Calculated properties

PBEsol run on GePtYb in #62 finished: atomic volume = 18.7 A^3/atom
PET-OMat-S+D3(BJ) (machine-learned potential) run on Ga5InP6 in #115, Va_Ga[0] defect (site 1 of 3), vs. pure elements, 24 atoms/cell finished: formation energy = 4.33 eV
PBEsol run on Co2Ni7, (11-20) film, about 8 Å thick ({211} on the underlying cubic axes), with Cu for the outermost Ni finished: total magnetic moment per atom = 0.75 Bohr magnetons per atom
r2SCAN+rVV10+SOC run on CMoN2Nb2 in #156, Pb_Nb defect (next to 3 C and 3 N), sublattice concentration 1/8 finished: density of states within about 0.4 eV of the Fermi energy = 0.171 states/eV per atom